Calculated properties

Pt(CH<sub>3</sub>)<sub>2</sub>* on Si-terminated PtSi(011) (setting with b < a < c); optB88-vdW//rev-vdW-DF2 (remark: the same calculation in rev-vdW-DF2 missed its lab check; a pose with a barely broken bond is lower; some starts fell apart, so it may be short-lived); formation energy E<sub>f</sub> with respect to solid platinum and gaseous CH<sub>4</sub> and H<sub>2</sub> 0.73 eV
HF-adsorbed hydroxylated hexagonal La<sub>2</sub>O<sub>3</sub>(0001) (6.7 HF nm⁻², rearranged OH termination), removal of one surface atom as H2O(g), 1.20 nm² cell; RPBE//r2SCAN+rVV10 (remark: not checked against measurements; a rebuilt layer, which a real surface needn't reach; an upper bound); energy of removal at the most favourable site found, using surface ligands where any are needed 0.70 eV
gaseous GaCl(NH2), name: amidochlorogallium; ωB97M-V//ωB97X-D3(BJ); Ga 4s weight in the hole orbital created by vertical ionization 39 %; Ga 4p weight in the hole orbital created by vertical ionization 22 %; Cl 3p weight in the hole orbital created by vertical ionization 17 %; N 2p weight in the hole orbital created by vertical ionization 10 %; fraction of the vertically ionized orbital outside the occupied free-atom shells 7 %; √⟨r²⟩ of the orbital emptied upon vertical ionization 1.8 Å
gaseous BFBr2, name: dibromofluoroborane; r2SCAN-D4//ωB97X-D3(BJ) (remark: this method's mean absolute error is over its lab check's limit); IP_vert 10.62 eV
amorphous In-Ga oxide (In:Ga = 3:1), O atom (bonded to 2 In and 1 Ga; 2.76 Å from the defect) at interstitial H (charge -1; as H on metal; nearest metals In at 1.9 Å, In at 2.0 Å, In at 3.2 Å, In at 3.4 Å and In at 3.5 Å); DFT-r2SCAN (remark: not checked against measurements; a learned potential made the glass; usually not the lowest form at this charge; without the cell's charged background, about 0.2 eV higher per unit of positive charge; with the core hole its sign may differ); O 1s binding energy shift without final-state effects, relative to the O average in the defect-free film 0.10 eV; O 1s binding energy shift in the initial-state approximation, relative to the same atom without the defect -0.18 eV
gaseous TiCl(NH2)⁻, doublet, anion of: amidochlorotitanium; r2SCAN-D4//ωB97X-D3(BJ); change in electronic energy from doublet to quartet 0.00 eV
cubic trimolybdenum silicide [Pm-3n], chemical (antisite) disorder, long-range order parameter 0.89, where 1 is ordered and 0 random; r2SCAN on PBEsol geometries; density of states at the Fermi level 0.49 states/(eV atom); energy per atom relative to the perfect crystal 0.074 eV/atom
substitutional Sb on the Si site at the CoSi<sub>2</sub>(111)/3C-SiC(111) coincidence interface (both sides Si-terminated), substituting for Si 2.3 Å from the interface plane, one solute atom per 1.10 nm², matched at 9:13 surface cells, rotated by 13.9°, SiC strained by 1.5% and 1.5%; DFT-r2SCAN (remark: not checked against measurements; an idealized interface, with no sites tried inside the SiC); ΔE<sub>seg</sub> from a substitutional site in bulk CoSi<sub>2</sub> (negative = attractive) -0.18 eV
(-111)-oriented monoclinic HfO<sub>2</sub> after surface hydroxylation (2.3 × 10¹⁴ terminal and 2.3 × 10¹⁴ bridging OH groups/cm²), surface O atom (bonded to 3 Hf, and to Hf of the adsorbate; 1.5 Å below the adsorbate-free surface's top heavy atom) beside the adsorbed product of the step O-H* + O-Hf(C5H5)(NMe2)2* → (O)2Hf(C5H5)(NMe2)* + HNMe2 (earlier: HfCp(NMe2)3 binds at O-H and loses NMe2 as HNMe2), coverage 0.76 per nm²; r2SCAN ΔSCF on r2SCAN+rVV10 geometries (remark: its lab check passed, but had no case like this; the product may have lower forms); O 1s binding energy (referenced to the vacuum level of the adsorbate-free surface, calibrated to one measured line) 534.69 eV; O 1s core-level shift with respect to the substrate line -0.52 eV; initial-state O 1s chemical shift referenced to the substrate signal -0.45 eV; O 1s XPS shift due to final-state effects, measured from the substrate's own peak -0.07 eV
reaction Co(CH3CH(CH2)NC(CH3)NCH(CH3)CH3)(iPr-amd)* → Co(iPr-amd)* + CH3CH(CH2)NC(CH3)NCH(CH3)CH3* on Co/Si-terminated CoSi(100), iPr-amd: N,N'-diisopropylacetamidinate; rev-vdW-DF2 (remark: this method missed its lab check; the barrier may be far too high, as the path may not begin at the reactant's lowest pose; an earlier saddle may be higher; no saddle was found on the path); ΔE<sub>max</sub> of the proposed path vs. adsorbed reactant 0.79 eV
CF<sub>3</sub>COOH adsorbed on Ru(0001) precovered with 1 ML H in fcc hollows, coverage 0.99 per nm², reacted: C2H2O2F3 (with H from the surface, on Ru); rev-vdW-DF2 (remark: not checked against measurements; other products may be lower); adsorption energy with surface reaction, referenced to the gas-phase molecule (exothermic negative) -0.36 eV
wurtzite-structure ZnO with 8.33% of its cation sites occupied by Be, stress-free, one quasi-random Zn44Be4O48 cell, lowest unconstrained path found for polarization reversal in 48 formula units; HSE06 on r2SCAN+rVV10 geometries; calculated band-gap energy (at the transition state) 2.8 eV
antipolar orthorhombic (Pbca) ZrO2 with La on 3.12% of the cation sites, Gd on 3.12% of the cation sites and compensating vacancies on 1.56% of the O sites, stress-free, one quasi-random Zr30LaGdO63 cell; r2SCAN+rVV10; volume per cation 34.16 Å³
antipolar orthorhombic (Pbca) HfO2 with Ta on 6.25% of the cation sites and N on 3.12% of the anion sites, stress-free, one quasi-random Hf30Ta2O62N2 cell; HSE06 on r2SCAN+rVV10 geometries (remark: not checked against measurements); energy referenced to the polar Pca21 structure -12.4 meV per formula unit
bare Cu(111), reaction PhSH → SPh* + H* (by S-H scission; PhSH = benzenethiol), 0.88 nm² cell; RPBE//r2SCAN+rVV10 (remark: r2SCAN+rVV10 missed its lab check on barriers); activation barrier relative to the adsorbed state 0.91 eV; TS energy relative to separated reactants 1.39 eV
Zn substituting for Sc at the Σ5 (210)[001] symmetric tilt grain boundary in L1_2-Al<sub>3</sub>Sc, one solute atom per 1.12 nm²; RPBE (remark: not checked against measurements); ΔW<sub>sep</sub> per solute atom (Rice-Wang), solute at the most stable site of either fracture surface, negative for embrittlement -0.17 eV
beta-trisilicon tetranitride, selenium incorporated on the nitrogen sublattice, on the N site with 3 Si neighbours at a mean 1.73 Å, net spin 1 μB at charge +2 and 0 μB at charge +1, in a metastable form at charge +1; DFT-r2SCAN (remark: one charge would lose its carrier to a band; from an extrapolated curve; such values missed their lab check); structural relaxation energy of the q = +2 state from the atomic positions of the q = +1 state 0.55 eV; dimensionless Huang–Rhys coupling constant S for the defect relaxing in charge state +2 from its charge +1 geometry 8.2
bare tungsten(110), MoCl5 adsorbed on a full inhibitor layer of acetic acid (bound by AcOH → C2H3O2* + ½ H2; 7.4 per nm²), 1.48 nm² cell; r2SCAN+rVV10 (remark: not checked against measurements; the adsorbed precursor is ionized, so this holds only at about one per cell); E<sub>ads</sub> of the molecule (negative = bound) -1.84 eV
wurtzite-structure GaN with 8.33% of its cation sites occupied by Lu, (0001) film at -2% biaxial strain, one quasi-random Ga44Lu4N48 cell, single domain; r2SCAN+rVV10; clamped-ion piezoelectric stress constant e33 -0.94 C m⁻²; internal-strain contribution to the piezoelectric constant e33 1.62 C m⁻²; clamped-ion elastic stiffness C33 463 GPa
gas-phase silylation Ni(CH2CHCH2)Cp + SiH4 → Ni(CH2CHCH2)(SiH3) + CpH; transition-state theory with Eckart tunneling on ωB97M-V//ωB97X-D3(BJ) (remark: not checked against measurements; part of the path wasn't followed, so the barrier may be higher); log10 of the per-collision reaction probability at 100 °C in the high-pressure limit -21.3; log10 of the per-collision reaction probability at 200 °C in the high-pressure limit -17.6; log10 of the per-collision reaction probability at 300 °C in the high-pressure limit -15.2; log10 of the per-collision reaction probability at 400 °C in the high-pressure limit -13.5
tetragonal rutile tin(IV) oxide, gallium incorporated on the tin sublattice neighboring interstitial hydrogen, charge 0, atom: O with 1 H at 0.98 Å, 2 Sn at 2.17 Å and 1 Ga at 2.24 Å, 1.0 Å from the defect; DFT-r2SCAN; ground-state q<sub>Bader</sub>(O) -1.30 e; Δq<sub>Bader</sub>(O) relative to the pristine bulk -0.01 e
formation of a rearranged CCl<sub>2</sub>CH⁺ ion via e⁻ + C<sub>2</sub>HCl<sub>3</sub> → CCl<sub>2</sub>CH⁺ + Cl + 2e⁻ in the gas phase, parent molecule: trichloroethylene; r2SCAN-D4//ωB97X-D3(BJ); 0 K thermochemical limit for the reaction 12.40 eV
cubic zinc telluride [F-43m], 60° perfect dislocation, Burgers vector 1/2⟨110⟩, line along ⟨110⟩, glide plane (111), core structure: glide set, with a 5/7 ring and a single period, dipole array with cores 21 Å apart; DFT-r2SCAN (remark: not checked against measurements; the cell has little or no gap, so it may not be converged); smallest bond angle in the tellurium-core dislocation structure 83 °; max. bond angle, Te dislocation core 134 °
the gas-phase ion-pair formation e⁻ + LaFCl2 → LaCl2⁺ + F⁻ + e⁻; ωB97M-V//ωB97X-D3(BJ) (remark: not checked against measurements); 0 K thermochemical limit for the reaction 9.40 eV
tetragonal tungsten silicide [I4/mmm], suspended (110)-oriented film, 1.36 nm in thickness,, 6 atomic layers; RPBE on rescaled r2SCAN geometries (remark: not checked against measurements); excess energy with respect to bulk at 0 K 0.268 eV/atom; surface excess energy based on nominal area at 0 K 2.14 J/m2
isolated neutral Ag–Tl atom pair, lowest electronic state found, the interaction energy over the bare nuclei's repulsion; scalar-relativistic r2SCAN (remark: not checked against measurements; lacks spin-orbit coupling, which matters here); screening function Φ(R = 1.2 Å) 0.00298; screening function Φ(R = 1.3 Å) 0.00212; screening function Φ(R = 1.4 Å) 0.00150; screening function Φ(R = 1.5 Å) 0.00103; screening function Φ(R = 1.6 Å) 0.000707; screening function Φ(R = 1.8 Å) 0.000294
sapphire (aluminium oxide), carbon incorporated on the oxygen sublattice neighboring germanium incorporated on the aluminum sublattice, charge -1, C1 symmetry; DFT-r2SCAN; bond length r(C–Ge) in the defect centre 1.768 Å; net integrated spin magnetization 0 Bohr magnetons
CHCHCHCHC on the (211) surface of iridium; optB88-vdW//rev-vdW-DF2 (remark: the same calculation in rev-vdW-DF2 missed its lab check); formation energy (reference species: CH<sub>4</sub>(g), H<sub>2</sub>(g)) 3.96 eV
MeOH adsorbed on bare Si(100), with buckled dimers (p(2×2)), coverage 0.85 per nm², intact; r2SCAN+rVV10; shortest adsorbate–surface O–Si distance 1.90 Å; largest adsorption-induced change in C-O bond length 0.045 Å; largest adsorption-induced change in O-H bond length 0.011 Å; largest adsorption-induced change in C-H bond length -0.008 Å
gas-phase reaction Te(CF3)Cl → TeCl + CF3; r2SCAN-D4//PBE0-D3(BJ) (remark: spin-orbit coupling is treated only roughly); enthalpy of bond dissociation at 298 K 185.9 kJ/mol
amorphous InGaO_x (In/Ga = 1/5), O atom (bonded to 3 Ga; 3.54 Å from the defect) at interstitial H (charge -1; as a hydroxyl; nearest metals Ga at 2.6 Å, Ga at 2.6 Å, Ga at 2.7 Å, Ga at 2.8 Å and Ga at 2.8 Å); HSE06 on r2SCAN geometries (remark: such values missed their lab check; a learned potential made the glass; metals trap two of the electrons, and in HSE06 such forms are almost never as stable as charge +1; includes a lasting rearrangement of the glass); electric quadrupole coupling constant C_Q of the O-17 nucleus 4.87 MHz
gas-phase reaction Mo(cyclo[CH2CHCHCHCHCHCH])(CO)2 + C6H5OH → MoH(cyclo[CH2CHCHCHCHCHCH])(OC6H5)(CO)2, second reactant: a molecular model of a phenolic hydroxyl; surface modeled: an oxidised carbon mask, or a resist; transition-state theory with Eckart tunneling on PBE0-D3(BJ)//ωB97X-D3(BJ) (remark: not checked against measurements); decadic logarithm of the reaction rate constant in cm³ per molecule per second at 100 °C in the high-pressure limit -15.8; decadic logarithm of the reaction rate constant in cm³ per molecule per second at 200 °C in the high-pressure limit -15.9; decadic logarithm of the reaction rate constant in cm³ per molecule per second at 300 °C in the high-pressure limit -15.9; decadic logarithm of the reaction rate constant in cm³ per molecule per second at 400 °C in the high-pressure limit -15.8